At the r²SCAN with HSE06 band edges level, a Sn_Bi center in BiGaIr2S6 (P2_1/m) shows an unpaired electron count at charge 0 of 1 and an unpaired electron count at charge -1 of 0.00.